{"formula": "Zn2Au3Pd3Ca8", "sg": "Fmm2", "xc": "OFR2", "remark": "doubtful: it includes the strain energy of another functional's geometry", "energy of mixing from Ca4Au3Zn and Ca4Pd3Zn in the Pmm2 structure [meV/atom]": -10.32}